First-principles data

Task: estimate the DFT-LDA result for the (110) face of Nb-Rh-Al compound NbRhAl2 (space group P4/mmm, tetragonal) (8.3 Å thick film).
Answer: computed band gap 0.00 eV

Task: estimate the HSEsol result for a neutral P-on-In antisite (site 2 of 3) in In3GaP4 (space group I212121) (32-atom cell) (remark: doubtful).
Answer: net spin moment of the cell 0.000 μB

Task: estimate the r2SCAN+rVV10 result for Lu2Mg3N3O3Sc (space group C2/m, monoclinic) (remark: doubtful: it includes the strain energy of another functional's geometry).
Answer: energy of mixing from MgScNO and MgLuNO in the P4/mmm structure 7.745 meV/atom

Q: What does HSEsol give for a neutral Ir-on-Ta antisite (14-fold site) in Ta8Ir (space group I4/mmm) (27-atom cell)?
A: The density of states within about 0.4 eV of the Fermi level is 0.669 states/eV per atom.

Q: What does vdW-DF-cx give for the point defect Re_Zn in wurtzite SeZn (on 1 of 24 sublattice sites) (remark: doubtful: the moment doesn't fit the electron count, so bands are partly filled on this k-mesh)?
A: The net spin moment of the cell is 0.748 μB and the largest spin moment on one atom is 0.429 μB.

Task: estimate the DFT (PBEsol) result for OS2Sc6Zr3 (space group C2/m, monoclinic).
Answer: volume 19.7 Å³ per atom

Q: What does DFT (r2SCAN) give for the neutral point defect V_Se in a sheet of Nb3Se2 (niobium selenide) (supercell size: 45 atoms)?
A: The height between the outermost atoms is 5.649 Å, the mean outward shift of the defect site's first shell of neighbours is 0.024 Å and the largest shift of a host atom is 0.098 Å.

Q: What does hybrid DFT (HSE06) give for the neutral point defect La_Ca (site 1 of 2) in Ca-Mg-La compound Ca3Mg4La (space group P4/mmm, tetragonal) (32-atom cell, chemical potentials of the pure elements) (remark: doubtful: it includes the strain energy of another functional's geometry)?
A: The formation energy is -0.23 eV.